- Ir(111) (clean surface), surface Ir atom (bonded to 9 Ir, and to Cl and Nb of the adsorbate; 0.1 Å above the adsorbate-free surface's top heavy atom; one of 2 alike) beside intact adsorbed NbCl5, adsorbed at an areal density of 0.98/nm²: r²SCAN on r²SCAN+rVV10 geometries Ir Bader charge (ground state) -0.02 e, QTAIM charge of Ir in the presence of the core hole, including the hole's charge -0.16 e
- nickel disilicide (Fm$\bar{3}$m, cubic), Ir diffusion by exchange with a vacancy, initial configuration Ir on Si site plus V(Si), ground-state pair has Ir shifted to the Ni site: r2SCAN QTAIM (Bader) net atomic charge of Ir at the saddle point -1.12 e, transition-state iridium magnetic moment 0 Bohr magnetons, relaxation volume ΔV$_{rel}$ at the transition state -8.1 Å³, closest Ir-Si contact in the saddle-point configuration 2.42 Å, closest Ir-Ni contact in the saddle-point configuration 2.51 Å